cuprostibite (Cu$_{2}$Sb), Bi substituting for Sb (Bi$_{\mathrm{Sb}}$), 1 of 8 replaced by DFT (PBEsol) -> substitution energy 0.37 eV
HfZrTiN$_{3}$ (hafnium zirconium titanium nitride) (C2), S substituting for N (S$_{\mathrm{N}}$) (site 3 of 3), 1 of 15 replaced by r2SCAN meta-GGA -> substitution energy 2.32 eV
NbWMo$_{2}$S$_{8}$ (niobium tungsten molybdenum sulfide) (Pmm2), Bi substituting for S (Bi$_{\mathrm{S}}$) (next to 1 Mo and 2 Nb), 1 of 16 replaced by MACE-MPA-0 (machine-learned potential) (remark: doubtful: it includes the strain energy of another functional's geometry) -> substitution energy 1.69 eV
Ti$_{3}$Co$_{2}$NiSi$_{3}$ (titanium cobalt nickel silicide) (Amm2), Hf substituting for Ti (Hf$_{\mathrm{Ti}}$) (15-fold site), 1 of 12 replaced by DFT (PBE) -> substitution energy 0.12 eV
TlAlPAs (R3m), Cd substituting for Tl (next to 1 As and 3 P), 1 in 8 by DFT (PBE) -> substitution energy -0.38 eV
Ge$_{3}$Si$_{3}$N$_{8}$ (Pm), In substituting for Ge (In$_{\mathrm{Ge}}$) (site 3 of 3), 1 of 6 replaced by DFT (PBE) -> substitution energy 3.07 eV
W$_{4}$Ge$_{3}$Si$_{5}$ (Cm), Mo substituting for W (Mo$_{\mathrm{W}}$) (site 2 of 4), 1 of 12 replaced by r2SCAN+SOC (remark: doubtful: it includes the strain energy of another functional's geometry) -> substitution energy -0.67 eV
TiS (titanium sulfide) (P$\bar{6}$m2), Pb substituting for Ti (Pb$_{\mathrm{Ti}}$), 1 of 18 replaced by PET-OMat-S (machine-learned potential) -> substitution energy 5.03 eV
Ge$_{3}$Si$_{3}$C$_{2}$ (P3m1), Ga substituting for Si (Ga$_{\mathrm{Si}}$) (site 2 of 3), 1 of 12 replaced by r2SCAN+D3(BJ) (remark: doubtful: it includes the strain energy of another functional's geometry) -> substitution energy -1.25 eV
Li$_{2}$PbGeS$_{4}$ (I$\bar{4}$2m), Ga substituting for Ge (Ga$_{\mathrm{Ge}}$), 1 of 4 replaced by DFT (PBEsol) -> substitution energy 0.56 eV
CuTaS$_{3}$ (copper tantalum sulfide) (Pnma), Nb substituting for Ta (Nb$_{\mathrm{Ta}}$), 1 of 8 replaced by AM05 (remark: doubtful: it includes the strain energy of another functional's geometry) -> substitution energy 0.06 eV
Si$_{2}$GeO$_{6}$ (C2), Ag substituting for Ge (Ag$_{\mathrm{Ge}}$), 1 of 4 replaced by PET-OMat-S (machine-learned potential) -> substitution energy 8.25 eV
BaCaTi$_{2}$O$_{6}$ (barium calcium titanium oxide) (Amm2), Pb substituting for Ba (Pb$_{\mathrm{Ba}}$), 1 of 4 replaced by r2SCAN meta-GGA -> substitution energy 4.35 eV
2H-SnS2 (P-3m1), In substituting for Sn, 1 in 9 by PBE+D3(BJ) -> substitution energy 0.78 eV
Cs-Hg compound CsHg$_{2}$ (Fd$\bar{3}$m), Ba substituting for Cs (Ba$_{\mathrm{Cs}}$), 1 of 8 replaced by MS2 (remark: doubtful: it includes the strain energy of another functional's geometry) -> substitution energy -0.69 eV
In$_{4}$SbP$_{3}$ (P$\bar{4}$3m), Si substituting for Sb (Si$_{\mathrm{Sb}}$), 1 of 4 replaced by rev-vdW-DF2 (remark: doubtful) -> substitution energy 0.92 eV
GaAl$_{2}$N$_{3}$ (gallium aluminum nitride) (P2), S substituting for N (S$_{\mathrm{N}}$) (next to 2 Al and 2 Ga), 1 of 12 replaced by MACE-MPA-0 (machine-learned potential) -> substitution energy 1.80 eV
Nb-W compound Nb$_{3}$W (Fm$\bar{3}$m), Ta substituting for W (Ta$_{\mathrm{W}}$), 1 of 8 replaced by SevenNet-l3i5 (machine-learned potential) -> substitution energy 0.48 eV
In$_{3}$GaP$_{4}$ (indium gallium phosphide) (P$\bar{4}$3m), Pb substituting for Ga (Pb$_{\mathrm{Ga}}$), 1 of 4 replaced by r2SCAN+D3(BJ) (remark: doubtful: it includes the strain energy of another functional's geometry) -> substitution energy 1.93 eV
Ge$_{3}$Si$_{5}$ (P3m1), Ga substituting for Si (Ga$_{\mathrm{Si}}$) (site 3 of 5), 1 of 20 replaced by r2SCAN+rVV10 (remark: doubtful: it includes the strain energy of another functional's geometry) -> substitution energy 0.26 eV
TaSiC2 (P3m1), N substituting for C (site 4 of 6), 1 in 18 by DFT (PBE) -> substitution energy -0.79 eV
L11 PtPd, Pb substituting for Pt (Pb$_{\mathrm{Pt}}$), 1 of 16 replaced by PET-OMAD-S (machine-learned potential) -> substitution energy -0.22 eV
Sc$_{2}$O$_{3}$ (scandium oxide) (R$\bar{3}$c), As substituting for O (As$_{\mathrm{O}}$), 1 of 24 replaced by r2SCAN meta-GGA -> substitution energy 9.07 eV
HgZnS$_{2}$ (mercury zinc sulfide) (P3m1), Ga substituting for Zn (Ga$_{\mathrm{Zn}}$), 1 of 9 replaced by MACE-MPA-0 (machine-learned potential) -> substitution energy 0.36 eV